Computed values

Crystal & Symmetry & System & Theory & DOS near E$_{F}$ (about ±0.4 eV) [states/eV per atom] \\
\hline
TaAl2 & Pnma & neutral O interstitial, 24-atom cell & DFT-r2SCAN & 0.356 \\